Calculated properties

- monoclinic hafnium oxide, substitutional W on the Hf site, charge -1, spin 3/2, about C1 symmetry, nucleus: Hf with 7 O at 2.05 to 2.26 Å, 3.37 Å from the atom with the most spin: PBEsol on HSE06 geometries spin density integrated over the atom's Voronoi cell 0.012 electrons
- uncovered (0001) face of ruthenium, O atom (bonded to Mo, and to Ru of the surface; one of 2 alike) of intact adsorbed MoO2Cl2, areal coverage of 0.99 per square nanometer: r²SCAN ΔSCF on r²SCAN+rVV10 geometries (remark: not checked against measurements; partly dissociated, with a bond stretched by over 18%; at best metastable, as a reacted form is lower) O 1s binding energy shift relative to O bonded to Mo in gas-phase MoO2Cl2 (work function of the adsorbate-free surface added) -3.55 eV, O 1s initial-state shift vs. Mo-bound O in MoO2Cl2(g), adsorbate-free surface work function added -0.53 eV, final-state component ΔE_final of the O 1s shift from O bonded to Mo in MoO2Cl2 gas, after addition of the work function of the surface without adsorbate -3.02 eV
- gas-phase reaction Cu(hfac)(PMe3) → Cu(hfac) + PMe3, hfac: hexafluoroacetylacetonato: ωB97M(2)//PBE0-D3(BJ) (remark: this method missed its lab check) DH_298 (bond dissociation enthalpy) 207.9 kJ mol⁻¹
- polar orthorhombic HfO2 (space group Pca2_1) with 12.5% of the cations replaced by Y and 6.25% of the anions replaced by F, at zero stress, one Hf28Y4O60F4 SQS realization, spatially uniform switching, roles of polar and spacer layers exchanged: HSE06 on r²SCAN+rVV10 geometries (remark: another path to the same state is lower) calculated E_gap (at the transition state) 6.51 eV
- β-Si3N4(0001) with mixed OH/NH termination (6.0 and 6.0 groups per nm², respectively), reaction N-H* + HfI4 → N-HfI3* + HI, 1.50 nm² supercell, gas pressure 10 Pa: transition-state theory on r²SCAN+rVV10 (remark: this method missed its lab check on sticking probabilities; includes a surface proton's move; other bonds change too; the saddle may be that of another motion; the slab has a lower form; with estimated vibrations) log10 of the prefactor of the reaction from the adsorbed state in s⁻¹ at 250 °C 13.4, log k (base 10, k in s⁻¹) for the surface reaction from the adsorbed state at 250 °C -9.1
- gaseous Zr(C2H5)Cl3: ωB97X-D3(BJ) dipole moment μ 2.81 D
- Al-doped anatase TiO2 with 2 Al substituting for Ti and 1 oxygen vacancy per 8 formula units, lowest arrangement found, (001) film at +2% biaxial strain, space group P-1, the ideal anatase cell's axes a ≤ b: DFT-PBEsol (remark: not checked against measurements) a 3.496 Å, b 3.719 Å, c 10.144 Å, V/Z 32.46 Å³, max(abs(α − 90°), abs(β − 90°), abs(γ − 90°)) 9.8 degrees
- InGaZnO4 in a low-density amorphous state at 5.53 g/cm³, O atom (neighbours Ga at 1.94 Å (which has 5 O), In at 2.08 Å (4 O), In at 2.19 Å (6 O); 3.5 Å from the defect) at an O vacancy (charge 0; the missing O was bonded to 2 In and 2 Ga; nearest metals Ga at 1.7 Å, In at 1.8 Å, In at 2.4 Å, Ga at 2.5 Å and In at 3.3 Å): LAK ΔSCF on r²SCAN geometries (remark: not checked against measurements; a learned potential made the glass) O 1s core-level shift (CLS) from the mean O binding energy in the pristine film -0.44 eV